DFT results

- Sr2AuAl (P21/m): r²SCAN colour CIELAB (L*) 78, colour CIELAB (a*) 2, colour CIELAB (b*) 3, colour CIELAB (C*) 4
- orthorhombic Cu5Pd6Se (#71): r²SCAN permittivity at 633 nm (ε1) -7.5, permittivity at 633 nm (ε2) 20